DFT results

Compound & Symmetry & Method & ΔE_f [eV per atom] & experimental value \\
\hline
L11 AgSbTe2 & - & HSE & -0.11 & AgSbTe2 (Fm-3m): formation enthalpy = -44.5 kJ/mol (298 K, EMF) \\
TiRuF6 (titanium ruthenium fluoride) & No. 148 & r²SCAN+rVV10 & -2.83 & - \\